| Compound | Symmetry | Method | Remark | Energy of formation [eV per atom] |
|---|---|---|---|---|
| HfLiNO | Pmmn, no. 59 | DFT (PBEsol) | - | -2.28 |
| Zn₄CdSeTe₄ | Imm2, no. 44 | hybrid DFT (HSE06) | doubtful: it includes the strain energy of another functional's geometry | -0.64 |
| SnZnPb₂Te₄ | R-3m, no. 166 | hybrid DFT (HSE06) | - | -0.34 |
| Sr2ZrO3F2 | P4/nmm | BLYP | doubtful: it includes the strain energy of another functional's geometry | -3.62 |
| In₂Sc₆O | Fm-3m, no. 225 | DFT (PBEsol) | - | -1.01 |
| MnLa₂Ba | R3m, no. 160 | MACE-MPA-0 (machine-learned potential) | - | 0.28 |
| Ni4Ga4SiGe | C2/m | hybrid DFT (HSE06) | - | -0.41 |
| Cd₂SrO₃ | P-3m1, no. 164 | DFT-LDA | - | -1.84 |
| Au₃Mo | Pmmn, no. 59 | AM05 | doubtful: it includes the strain energy of another functional's geometry | 0.31 |
| copper(I) nitrate | R-3c, no. 167 | MS0 | - | -0.20 |
| Ca6ZrO8 | Fm-3m | DFT-LDA | doubtful: it includes the strain energy of another functional's geometry | -3.42 |
| GaAg₂BS₄ | I-4, no. 82 | PET-OMAD-S (machine-learned potential) | - | -0.41 |
| AgBaSeF | P4/nmm, no. 129 | SG4 | - | -2.03 |
| Sn₄NiIr | R-3m, no. 166 | DFT-LDA | doubtful: it includes the strain energy of another functional's geometry | -0.27 |
| In₂Sc₃YN₆ | P2/m, no. 10 | DFT (r2SCAN) | - | -1.35 |
| Pt2RhAl | P4/mmm | DFT (r2SCAN) | - | -0.66 |